Computed values

GaInZnO₄ (R3m), Ge dopant on a Zn site (GeZn), ordered model, charge +2
functional: DFT-PBEsol
remark: its small supercell probably lowers the symmetry
Ge self-force constant along the softest principal axis: 24.3 eV/Å²
intermediate principal value of the onsite force-constant tensor Φii of the germanium atom: 31.9 eV/Å²
on-site force constant of Ge along the stiffest direction: 31.9 eV/Å²